Simulation summary

CeLaLi2Se4 (space group P2/m) / r2SCAN+rVV10 / spacing between the uppermost valence band and the next one of like spin 1.31 eV / separation of the valence-band edges of the two spin channels 1.33 eV
HgAg2Cs2Cl6 (space group R-3m) / r2SCAN+rVV10 shifted to the HSE06 gap / theoretical excess of the optical onset over the energy gap 0.33 eV / optical absorption edge at 10 μm⁻¹ (direct transitions only) 3.87 eV / α_dir(589 nm) 0.00 per μm / η_max of an ideal 0.5 μm thick solar cell (direct transitions only) 10.3 %
InCa3Sb3 (space group Pnma) / r2SCAN+rVV10 / average Bader charge of Ca 1.42 e / average Bader charge of In 0.30 e / average Bader charge of Sb -1.52 e
MgCa2 (space group Cmcm) / r2SCAN meta-GGA / CIELAB lightness L* 84 / a* -1 / b* coordinate in CIELAB colour space 2 / metric chroma C*ab 2
CH5S (space group Cc) / r2SCAN+rVV10 / ratio of absorption cross-section to particle volume for a small sphere suspended in water at wavelengths of 400 to 700 nm 33 μm²/μm³ / ratio of absorption cross-section to particle volume for a small sphere suspended in water at wavelengths of 700 to 1350 nm 0.48 μm²/μm³
Cr3MnNa4Se8 (space group R-3m) / HSE06 hybrid DFT / theoretical spin-resolved band gap (one channel) 2.69 eV
bismuth scandate (space group Pnma) / r2SCAN meta-GGA / elastic constant C11 219 GPa / elastic constant C12 81.5 GPa / elastic constant C13 55.6 GPa / elastic constant C22 192 GPa / elastic constant C23 39.4 GPa / elastic constant C33 147 GPa
PdGe2 (space group Fm-3m) / r2SCAN meta-GGA / theoretical VBM–CBM gap 0.00 eV
AcLa2Cs3S6 (space group C2/m) / HSE06 hybrid DFT / theoretical VBM–CBM gap 3.41 eV
CrIr2Ge (space group I4/mmm) / r2SCAN meta-GGA / density of states at the Fermi level 0.28 per eV per atom
CuTlRbBr4 (space group P21) / r2SCAN+U+rVV10 / nearest-neighbour Cu–Br distance 2.35 Å / nearest-neighbour Tl–Br distance 3.30 Å / nearest-neighbour Rb–Br distance 3.35 Å
In4ZrSc5 (space group P4/mmm) / r2SCAN meta-GGA (remark: metallic, and in good metals electrons carry most of the heat) / B/G 1.76 / speed of sound (longitudinal) 4.74 km s⁻¹ / transverse sound velocity 2.70 km s⁻¹ / average sound speed v_avg 3.00 km s⁻¹ / characteristic Debye temperature Θ 316 K / κL,min 0.71 W/mK